Calculated properties

At the scalar-relativistic MP2 level, an isolated neutral Mo–I atom pair (lowest electronic state found, relative to the separate atoms) (remark: not checked against measurements) shows a V(r = 0.8 Å) of 636.9 eV, a V(r = 0.9 Å) of 405.2 eV, a V(r = 1 Å) of 266.8 eV, a V(r = 1.1 Å) of 178.3 eV, a V(r = 1.2 Å) of 119.5 eV and a V(r = 1.3 Å) of 80.25 eV.
At the scalar-relativistic Hartree-Fock level, an isolated neutral B–Os atom pair (lowest electronic state found, relative to the separate atoms) (remark: not checked against measurements; lacks spin-orbit coupling, which matters here) shows a V(r = 1.3 Å) of 6.621 eV, a V(r = 1.4 Å) of 2.683 eV and a V(r = 1.5 Å) of 0.396 eV.